Computed values

## tetragonal V<sub>6</sub>Ga<sub>2</sub>C (vanadium gallium carbide) (I4/mmm), -1.5% biaxial strain in the (100) plane
BEEF-vdW results
remark: doubtful: the cells may differ in a second way, such as a distortion that only some of them made, so their differences needn't come from the stated change
N(E) within ~0.2 eV of E<sub>F</sub>: 0.725 states/eV per atom

## Ti6MoCu (Pmmm)
EAM (force field) results
remark: doubtful: it relaxed to a cell whose proportions differ from the given one's by over 8%; without LO-TO splitting
maximum zone-center phonon frequency (no LO-TO splitting): 298 cm⁻¹

## orthorhombic Mo<sub>5</sub>Ge (molybdenum germanide) (Cmmm)
SevenNet-l3i5 (machine-learned potential) results
volume: 15.7 A^3/atom

## tetragonal Sr<sub>3</sub>Fe<sub>2</sub>O<sub>4</sub>Br<sub>2</sub> (I4/mmm)
r²SCAN results
B<sub>0</sub>: 43 GPa

## AgLiWO4 (C2), C2 order
LDA results
remark: doubtful: it includes the strain energy of another functional's geometry
ΔE relative to the I-4 configuration: 232.7 meV per atom

## monoclinic Mg<sub>6</sub>Te<sub>5</sub>Se (C2/m), +2.4% shear strain between [001] and [010]
revTPSS results
harmonic mean of the directional hole effective masses: 0.334 m_e

## Pd2Pt6Ga (Imm2)
vdW-DF-cx results
remark: doubtful: it includes the strain energy of another functional's geometry
ΔH<sub>f</sub>: -0.21 eV atom⁻¹

## LiBrI6 (R-3m)
GGA-PBEsol results
B<sub>0</sub>: 16 GPa

## WNb3S7Te (Pm), at 1.5 GPa
r²SCAN+rVV10 results
longest S bond length in the first coordination shell: 2.488 Å
ΔV/V<sub>0</sub>: -3.212 %

## Zr5TaGe4 (P4/m), +2% biaxial strain in the (001) plane
GAM results
remark: doubtful: the k-mesh, or the interpolation on it, may be too coarse
N(E) within ~0.2 eV of E<sub>F</sub>: 0.578 states/eV per atom

## cubic Mo<sub>2</sub>IrNiSi<sub>2</sub> (molybdenum iridium nickel silicide) (F-43m)
r²SCAN results
volume: 15.4 A^3/atom

## monoclinic intermetallic CoRu<sub>5</sub>Sn<sub>6</sub> (C2/m)
BEEF-vdW results
remark: doubtful
ΔH<sub>f</sub>: 0.01 eV atom⁻¹